First-principles data

Formula; Symmetry; Case; Theory; Remark; ΔE_sub [eV]
monoclinic Fe2P2O7; C2/m, #12; Si dopant on a P site, 1 in 6; r2SCAN+rVV10; doubtful: the reference from which the result counts may be unsound; -3.15
triclinic Ti4O7; P-1, #2; Nb dopant on a Ti site (site 4 of 4), 1 in 16; r2SCAN meta-GGA; -; 1.93
ZnHfN2; P3m1; C substituting for N (6-fold site), 1 in 18; GGA-PBEsol; -; 3.11
rhombohedral Pd6Ca2Si; R-3m, #166; Pb dopant on a Si site, 1 in 4; vdW-DF3-opt1; doubtful: it includes the strain energy of another functional's geometry; 2.74
La3Cu2Zn7; C2/m; Pd substituting for Cu, 1 in 6; r2SCAN meta-GGA; doubtful: it includes the strain energy of another functional's geometry; -1.01
trigonal Sn7Ti10; P-31m, #162; Hf dopant on a Ti site (14-fold site), 1 in 20; HSE06 hybrid DFT; doubtful: it includes the strain energy of another functional's geometry; 0.09
monoclinic Al6N2P3As; Cm, #8; Zn dopant on an Al site (site 6 of 6), 1 in 18; DFT-LDA; doubtful: it includes the strain energy of another functional's geometry; 1.28
SnGeSi10; P3m1; C substituting for Si (site 9 of 10), 1 in 40; r2SCAN+SOC; -; 2.24
B2 CuPd; Pm-3m, #221; Be dopant on a Cu site, 1 in 16; GGA-PBEsol; -; -1.20
monoclinic BeSb2; C2/c, #15; As dopant on a Sb site (site 2 of 5), 1 in 32; r2SCAN meta-GGA; -; -0.19
monoclinic HfSi2; C2/c, #15; Gd dopant on a Hf site, 1 in 10; HSE06 hybrid DFT; -; 0.44
monoclinic ordered SnS1.2Se0.8; Cm, #8; Ga dopant on a Sn site (next to 6 S), 1 in 10; r2SCAN+D3(BJ); -; 0.88
zincblende CdTe; -; Re dopant on a Cd site, 1 in 16; r2SCAN meta-GGA; -; 4.74
monoclinic Al7Ag2Y3; C2/m, #12; Sn dopant on an Al site (6-fold site), 1 in 21; HSE06 hybrid DFT; doubtful: it includes the strain energy of another functional's geometry; 0.38
orthorhombic AlIr5; Cmmm, #65; Ag dopant on an Ir site (site 1 of 3), 1 in 30; optB88-vdW; doubtful: it includes the strain energy of another functional's geometry; 1.28
D022 Al3V; -; Re dopant on an Al site (site 2 of 2), 1 in 27; WC; doubtful: it includes the strain energy of another functional's geometry; 1.49
tetragonal CoIrFe4Ge2; P-4m2, #115; Si dopant on a Ge site, 1 in 8; PET-OMat-S (machine-learned potential); -; -0.81
rhombohedral W2Ti2C3; R3m, #160; Hf dopant on a Ti site (3-fold site), 1 in 8; r2SCAN+rVV10+SOC; doubtful: it includes the strain energy of another functional's geometry; 0.18
monoclinic In2Ag2SSe3; C2, #5; Sb dopant on a S site, 1 in 4; HSE06 hybrid DFT; doubtful: it includes the strain energy of another functional's geometry; 1.97
orthorhombic AlAgO2; Pna2_1, #33; P dopant on an O site (3-fold site), 1 in 16; r2SCAN meta-GGA; -; 5.03
monoclinic TaBa5N4F2; Cm, #8; P dopant on a N site (4-fold site), 1 in 12; HSE06 hybrid DFT; -; -0.07
L12 FeNi3; -; Ge dopant on a Ni site, 1 in 24; r2SCAN meta-GGA; -; 0.23
tetragonal CuBO2; I-42d, #122; Al dopant on a B site, 1 in 10; r2SCAN+rVV10; -; -1.80
tetragonal InCd2AgS4; I-42m, #121; Al dopant on an In site, 1 in 5; MACE-MPA-0 (machine-learned potential); -; -1.28